Computed values

Q: What does PBEsol give for CsMgBiH6 (P3m1, no. 156)?
A: The average electron effective mass is 0.73 m0.

Task: estimate the PBEsol result for HfNb3Si4 (Pmmn).
Answer: mean atomic volume 15.9 Å3/atom

Q: What does PBEsol give for Sc2O3 (P-3m1)?
A: The orientationally averaged effective hole mass (harmonic average) is 0.789 m0.

Task: estimate the r²SCAN+rVV10 result for YAl4GaN6 (P3m1) (remark: doubtful).
Answer: orientationally averaged effective hole mass (harmonic average) 0.884 m0

Q: What does PBE give for Sc2O2S (I4/mmm, no. 139)?
A: The softest optical mode frequency at q = 0 (negative if unstable) is -91.46 cm^-1.

Task: estimate the LDA result for ordered In0.5Ga0.5P0.5As0.5 (C2, no. 5) (C2-type ordering).
Answer: mean atomic volume 23.4 Å3/atom

Task: estimate the LDA result for ordered Hf0.5Zr0.5MoSi (Pmc2_1, no. 26) (remark: doubtful: it includes the strain energy of another functional's geometry).
Answer: formation energy per atom -0.74 eV per atom

Task: estimate the PBE result for Li2TiO3 (Immm) (+3.38% shear strain between [001] and [100]).
Answer: calculated lowest direct bandgap 2.458 eV